When Pt7SnSi2 (space group I4/mmm) is calculated with r2SCAN, the 3p orbital population per Si atom (occupied states) is 2.8 and the occupied Si 3p band centre relative to E$_F$ is -5.51 eV.
We ran r2SCAN on Ti6Ir2N (space group C2/m) and found that its 3d orbital population per Ti atom (occupied states) is 2.8, its occupied Ti 3d band centre relative to E$_F$ is -1.98 eV, its 5d orbital population per Ir atom (occupied states) is 7.9, its occupied Ir 5d band centre relative to E$_F$ is -3.22 eV, its 2p orbital population per N atom (occupied states) is 4.1 and its occupied N 2p band centre relative to E$_F$ is -5.67 eV.
When Ag$_2$Au$_9$Sb (space group P4/mmm, #123) is calculated with r2SCAN, the 5p orbital population per Sb atom (occupied states) is 3.5 and the occupied Sb 5p band centre relative to E$_F$ is -4.18 eV.
When FeNi$_{14}$Rh (space group Amm2, #38) is calculated with r2SCAN, the volume is 10.9 Å³/atom.
When MnNi$_5$ (space group Cmmm, #65) is calculated with r2SCAN, the width of the hyperbolic region is 0.00 eV and the mean ε2 over 800–2500 nm (interband only, no Drude term) is 39.
When Ag$_2$F$_{14}$ZnZr$_2$ (space group C2/m, #12) is calculated with r2SCAN, the valence-band separation E$_{v1}$ − E$_{v2}$ within the VBM spin channel is 0.09 eV.
We ran r2SCAN+rVV10 on AuLa$_2$ScTe$_5$ (space group Cmc2$_1$, #36) and found that its volume is 29.8 Å³/atom.
When Ba$_2$S$_3$Tl$_2$ (space group C2/m, #12) is calculated with r2SCAN, the electronic band gap at the r2SCAN level without SOC is 1.63 eV.
We ran r2SCAN on CoHf$_2$Ta (space group P4/mmm, #123) and found that its zz component of the Hf electric-field-gradient tensor in its principal axis system is -0.60 ×10²¹ V/m², its EFG asymmetry (Hf) is 0.00, its unsigned quadrupole coupling constant (QCC) of Hf is 48.8 MHz, its position of the highest-frequency peak in the hafnium NQR spectrum is 10.5 MHz, its zz component of the Ta electric-field-gradient tensor in its principal axis system is 3.25 ×10²¹ V/m² and its EFG asymmetry (Ta) is 0.00.
When GaInZnZr (space group Pmmm, #47) is calculated with r2SCAN, the mean ε2 over 800–2500 nm (interband only, no Drude term) is 12.
We ran r2SCAN on Sr2CaSn9 (space group P4/mmm) and found that its real permittivity ε′ at 633 nm is -31 and its Im(ε) at 633 nm is 20.
We ran r2SCAN+U+rVV10 on BaCl$_6$MnTl$_2$ (space group P2$_1$/c, #14) and found that its normalized first moment of the occupied Mn 3d projected density of states about the VBM is -2.65 eV, its 3p orbital population per Cl atom (occupied states) is 5.6 and its normalized first moment of the occupied Cl 3p projected density of states about the VBM is -2.00 eV.